Calculated properties

When an O atom (bonded to 2 In and 1 Zn at 1.87 to 2.04 Å) in a-InGaZnO4 (cooling rate 3 K/ps) (defect-free, melt-quenched sample 5) is calculated with r2SCAN with semicore states (remark: such values missed their lab check; a learned potential made the glass), the quadrupole coupling C_Q of ¹⁷O is 4.57 MHz.